Computed values

At the r²SCAN+rVV10//rev-vdW-DF2 level, the transfer of an acetylacetonate ligand from Rh(acac)(CO)2* to the Rh(100) surface, leaving Rh(CO)2* (acac: acetylacetonate) (remark: the same calculation in rev-vdW-DF2 missed its lab check) shows an activation barrier relative to the adsorbed reactant of 1.09 eV and a transition-state energy relative to the gas-phase reactant of -3.78 eV. At the optB88-vdW//rev-vdW-DF2 level, the reaction MoHCp2* → MoH(Cp)* + (Cp)* on Mo(111) (remark: the same calculation in rev-vdW-DF2 missed its lab check; an adsorbate's ring lies on the surface, and has nearly left its metal) shows an activation barrier relative to the adsorbed reactant of 0.38 eV.